Rb$_{3}$BaSbTe in P$\bar{6}$m2 by DD-RSH-CAM with spin-orbit coupling => computed electronic band gap 1.88 eV